When the Ag(Ga) defect in alpha-AgGaO2 is calculated with DD-RSH-CAM, the luminescence band width at room temperature for capture of a hole by the defect with charge -1 is 0.51 eV.
When the Tb(Sr) defect in SrMgB2O5 (space group P21/c, monoclinic) is calculated with r2SCAN with HSE06 band edges, the luminescence band width at room temperature for capture of a hole by the defect with charge -1 is 1.10 eV.
When the Li(Cd) defect in Cd3ZnS4 (space group P-43m, cubic) is calculated with r2SCAN with HSE06 band edges, the 300 K emission peak width (FWHM) for capture of a CBM electron by the 0 charge state is 0.43 eV.
When Se vacancy in beta-Ga2Se3 (space group Cc) (site 4a at 0.13 0.41 0.36) is calculated with r2SCAN with HSE06 band edges, the luminescence band width at room temperature for capture of a hole by the defect with charge -1 is 0.38 eV.
When a substitutional vanadium impurity at the copper site in Cu2Al2TeS3 (space group C2, monoclinic) is calculated with r2SCAN with HSE06 band edges, the luminescence band width at room temperature for capture of a hole by the defect with charge 0 is 0.41 eV.
We ran r2SCAN with HSE06 band edges on the v(S) defect in Ag2Al2TeS3 (space group C2, monoclinic) (4c (0.25, 0.29, 0.7)) and found that its luminescence band width at room temperature for capture of a hole by the defect with charge -1 is 0.31 eV.
When the O(F) defect in Sr2TiO3F2 (space group P4/nmm, tetragonal) (2c (0.25, 0.25, 0.56)) is calculated with r2SCAN with HSE06 band edges (remark: further charges may be stable), the 300 K emission peak width (FWHM) for capture of a CBM electron by the 0 charge state is 0.63 eV.
We ran r2SCAN with HSE06 band edges on the S(O) defect in MgSeO4 (space group Pnma, orthorhombic) (4c (0.12, 0.25, 0.79)) (remark: further charges may be stable) and found that its 300 K emission peak width (FWHM) for capture of a CBM electron by the +1 charge state is 0.74 eV.
We ran r2SCAN with HSE06 band edges on the O(P) defect in CuPt-ordered Ga2AsP (space group R3m, rhombohedral) (remark: further charges may be stable) and found that its luminescence band width at room temperature for capture of a hole by the defect with charge 0 is 0.37 eV.
When the Li(C) defect in 4H-SiC (space group P63mc, hexagonal) (2a site at (0, 0, 0.19)) is calculated with DD-RSH-CAM (remark: further charges may be stable), the 300 K emission peak width (FWHM) for capture of a CBM electron by the +2 charge state is 0.46 eV.